Calculated properties

We ran GLLB-SC on BaCaZn2Bi2H2 (space group Pm) (1 + 1 superlattice) and found that its mean electron effective mass is 0.04 electron masses.

When ordered KBr$_{0.5}$Cl$_{0.5}$ (space group P4/nmm) (superlattice with 2/2 periodicity) is calculated with r2SCAN, the volume is 33.7 Å³ per atom.

When Cr6CuPt (space group Pm-3) (1 + 1 superlattice) is calculated with OFR2, the density of states within about 0.4 eV of the Fermi level is 1.230 states/eV per atom.

We ran PBEsol+DMFT on HfCo$_4$Zn (space group F$\bar{4}$3m) and found that its largest lasting moment of a d shell in the paramagnet is 0.392 μB, its largest instantaneous moment of a d shell is 1.462 μB and its mass enhancement of the quasiparticles is 1.671.